Calculated properties

Task: estimate the PBEsol on rescaled r2SCAN geometries result for a neutral Ti vacancy in TiTaN2 (I41/amd) (removed Ti referred to the pure element) (remark: not checked against measurements; the real crystal is probably full of vacancies, unlike this ideal one).
Answer: formation energy 2.03 eV